Calculated properties

At the r²SCAN level, LiRe2N4 (Pnnm) shows a net spin moment of 0.0 μ_B/atom.